Formula  Symmetry  Case  Theory  Remark  Result
Ag5Au2  C2/m  +2% biaxial strain in the (100) plane, other dimensions held  EAM (force field)  -  elastic strain energy 9.684 meV/atom; mean in-plane stress (negative in compression) 4.285 GPa
UMn2Ge2  I4/mmm  +3.6% biaxial strain in the (001) plane, other dimensions held  r²SCAN  doubtful  elastic strain energy 24.59 meV/atom; mean in-plane stress (negative in compression) 5.664 GPa
87R-SiC  -  +2.4% biaxial strain in the (11-20) plane  Tersoff (force field)  -  elastic strain energy 19.81 meV/atom; mean in-plane stress (negative in compression) 12.55 GPa
MoK₂OCl₅  I4mm  -2% uniaxial strain along [100]  SevenNet-l3i5+D3(BJ) (machine-learned potential)  -  elastic strain energy 0.722 meV/atom; tension-positive uniaxial stress -0.464 GPa
AgPd₂La₂  Cmmm  -3% biaxial strain in the (001) plane  CHGNet 0.3.0 (machine-learned potential)  -  elastic strain energy 9.633 meV/atom; mean in-plane stress (negative in compression) -2.123 GPa
beta-quartz SiO₂  -  +2.4% uniaxial strain along [0001], other dimensions held  MACE-MPA-0 (machine-learned potential)  -  elastic strain energy 5.042 meV/atom; tension-positive uniaxial stress 4.788 GPa
GaZnF₅  Immm  +3% uniaxial strain along [100]  PET-MAD-S 1.6+D3(BJ) (machine-learned potential)  -  elastic strain energy 6.650 meV/atom; tension-positive uniaxial stress 5.544 GPa
AlGaPSb  P3m1  +2.25% shear strain between [0001] and [11-20]  LDA  -  elastic strain energy 1.126 meV/atom; shear stress τ 0.672 GPa
stannite SnZnCu₂S₄  -  +2.25% uniaxial strain along [110], other dimensions held  PBEsol  -  elastic strain energy 3.626 meV/atom; tension-positive uniaxial stress 2.806 GPa
AuCu₅Co₄Hf₆  Amm2  -2.4% uniaxial strain along [001], other dimensions held  CHGNet 0.3.0 (machine-learned potential)  -  elastic strain energy 4.659 meV/atom; tension-positive uniaxial stress -4.031 GPa
α-CO  -  -2.4% uniaxial strain along [001]  r²SCAN+D4  -  elastic strain energy 0.325 meV/atom; tension-positive uniaxial stress -0.031 GPa
Ni₂GeS₄  Fd-3m  -3% biaxial strain in the (001) plane  vdW-DF3-opt1  doubtful  elastic strain energy 3.167 meV/atom
L21 AlCo₂Ti  -  +3% uniaxial strain along [001]  SevenNet-0 (machine-learned potential)  -  elastic strain energy 2.022 meV/atom; tension-positive uniaxial stress 1.723 GPa
PdCo₉Fe₂  P3m1  +1% uniaxial strain along [0001]  EAM (force field)  -  elastic strain energy 0.881 meV/atom; tension-positive uniaxial stress 2.418 GPa
Al₂FeLa₃O₉  Cmmm  -1.6% uniaxial strain along [010]  PBEsol  doubtful  elastic strain energy 2.771 meV/atom; tension-positive uniaxial stress -5.290 GPa
Ga₃Al₃Rh₄Ir₂  Pmmm  +2.4% uniaxial strain along [100]  HSE12  -  elastic strain energy 6.430 meV/atom; tension-positive uniaxial stress 4.996 GPa